Simulation summary

crystal, system, theory, remark, "log10 of the rate constant in cm³ molecule⁻¹ s⁻¹ (100 °C, high-pressure limit)", "log10 of the rate constant in cm³ molecule⁻¹ s⁻¹ (200 °C, high-pressure limit)", "log10 of the rate constant in cm³ molecule⁻¹ s⁻¹ (300 °C, high-pressure limit)", "log10 of the rate constant in cm³ molecule⁻¹ s⁻¹ (400 °C, high-pressure limit)"
gas-phase ligand exchange Ru(EtCp)2 + AlH3 → RuH(EtCp) + AlH2(EtCp), -, transition-state theory with Eckart tunneling on r2SCAN-D4//ωB97X-D3(BJ), "not checked against measurements; in ωB97M-V at 300 °C it's limited by the products' separation, so only an upper bound", -43.3, -35.3, -30.0, -26.4
the gas-phase reaction Hf(CH3)2Cp2 + SiF(OH)(OSiH3)2 → Hf(OSiF(OSiH3)2)(CH3)2Cp + CpH, second reactant: a molecular model of a silanol beside a fluoride; surface modeled: silica, transition-state theory with Eckart tunneling on r2SCAN-D4//ωB97X-D3(BJ), "not checked against measurements; part of the path wasn't followed, so the barrier may be higher", -23.0, -21.8, -21.0, -20.4
gas-phase abstraction Ru(EtCp)(dmpd) + H → Ru(cyclo[C(CH2CH2)CHCHCHCH])(dmpd) + H2, "dmpd: 2,4-dimethylpentadienyl", transition-state theory with Eckart tunneling on PBE0-D3(BJ)//ωB97X-D3(BJ), not checked against measurements, -15.1, -14.1, -13.5, -13.0
gas-phase reaction between WF6 and atomic H yielding WF5 and HF by abstraction, -, transition-state theory with Eckart tunneling on CCSD(T)//ωB97X-D3(BJ), "not checked against measurements; strong spin-orbit coupling is left out; its basis overbinds saddles with such heavy atoms, so the barrier is probably too low", -19.8, -18.1, -16.8, -15.7
exchange reaction SiH2I2(g) + Zn(C2H5)2(g) → SiHI2CH2CH3(g) + ZnH(C2H5)(g), -, transition-state theory with Eckart tunneling on r2SCAN-D4//ωB97X-D3(BJ), not checked against measurements, -30.0, -26.9, -24.9, -23.4
gas-phase abstraction pathway from RhCl(PF3)2 + CH3 to Rh(PF3)2 + CH3Cl, -, transition-state theory with Eckart tunneling on PBE0-D3(BJ)//ωB97X-D3(BJ), not checked against measurements, -15.6, -15.0, -14.7, -14.4
gas-phase reaction MoCl5 + SiF(OSiH3)3 → MoCl4F + SiCl(OSiH3)3, second reactant: a molecular model of a fluoride; surface modeled: silica, transition-state theory with Eckart tunneling on ωB97M-V//ωB97X-D3(BJ), not checked against measurements, -27.7, -25.4, -23.8, -22.7
homogeneous gas-phase silylation step SiHCl3 + SiH4 → SiH3SiCl3 + H2, -, transition-state theory with Eckart tunneling on PW6B95-D3(BJ)//ωB97X-D3(BJ), not checked against measurements, -51.7, -43.7, -38.4, -34.6
gas-phase proton-transfer reaction MoBr4 + HI → MoBr3I + HBr, -, transition-state theory with Eckart tunneling on PW6B95-D3(BJ)//ωB97X-D3(BJ), the same calculation in ωB97M-V missed its lab check on rates, -20.3, -18.7, -17.7, -16.9
gas-phase CH3OH activation by Co(CO)2(NO) through oxidative addition to yield CoH(CH3O)(CO)2(NO), -, transition-state theory with Eckart tunneling on ωB97M-V//ωB97X-D3(BJ), this method missed its lab check on rates; spin-contaminated; may be far slower at low pressure, -33.7, -29.7, -27.0, -25.1
gas-phase reaction Hf(N(CH3)2)3Cp + SiH(NH2)3 → HfH(N(CH3)2)2Cp + Si(NH2)3(N(CH3)2), second reactant: a molecular model of a hydride on nitride; surface modeled: silicon nitride, transition-state theory with Eckart tunneling on ωB97M-V//ωB97X-D3(BJ), not checked against measurements, -21.5, -20.7, -20.2, -19.8
the gas-phase ligand exchange Ti(CH3)Cl3 + Si2H6 → TiHCl3 + CH3SiH2SiH3, -, transition-state theory with Eckart tunneling on CCSD(T)//ωB97X-D3(BJ), "not checked against measurements; its basis overbinds saddles with such heavy atoms, so the barrier is probably too low", -31.4, -28.0, -25.8, -24.2
the gas-phase ligand exchange MoF6 + AlCl3 → MoClF5 + AlCl2F, -, transition-state theory with Eckart tunneling on PW6B95-D3(BJ)//ωB97X-D3(BJ) (ωB97X-V for some structures), "not checked against measurements; overstated, as the saddle lies below the reactants", -13.5, -13.6, -13.7, -13.8
gas-phase proton-transfer reaction MoOF4 + CH3OH → MoO(CH3O)F3 + HF, -, transition-state theory with Eckart tunneling on ωB97M-V//ωB97X-D3(BJ), this method missed its lab check on rates, -15.3, -15.0, -14.8, -14.6
gas-phase protolysis MoCp(CO)2(NO) + HCOOH → Mo(HCOO)(CO)2(NO) + CpH, -, transition-state theory with Eckart tunneling on r2SCAN-D4//ωB97X-D3(BJ), the same calculation in ωB97M-V missed its lab check on rates, -29.3, -26.3, -24.3, -22.9
gas-phase abstraction Ru(EtCp)2 + OH → Ru(cyclo[C(CHCH3)CHCHCHCH])(EtCp) + H2O, -, transition-state theory with Eckart tunneling on PBE0-D3(BJ)//ωB97X-D3(BJ), "not checked against measurements; overstated, as the saddle lies below the reactants", -9.7, -10.2, -10.7, -10.9